{"compound": "amorphous InGaZnO4", "system": "O atom (bonded to 2 In and 2 Zn; 3.90 Å from the defect) at an O vacancy (charge 0; the missing O was bonded to 1 In, 1 Ga and 2 Zn; nearest metals In at 1.7 Å, Ga at 1.7 Å, Zn at 2.4 Å, Zn at 2.8 Å and In at 3.6 Å)", "method": "DFT (r2SCAN)", "remark": "not checked against measurements; a learned potential made the glass; with the core hole its sign may differ", "initial-state O 1s binding-energy shift (relative to its element's mean in the defect-free film) [eV]": 0.00, "initial-state O 1s binding-energy shift (relative to the same atom without the defect) [eV]": -0.21}
{"compound": "gas-phase ion-pair formation e⁻ + nBuNH2 → nBu⁺ (rearranged) + NH2⁻ + e⁻", "system": "parent molecule: butylamine", "method": "PBE0-D3(BJ)//ωB97X-D3(BJ)", "remark": "not checked against measurements", "thermochemical threshold energy at 0 K [eV]": 10.00}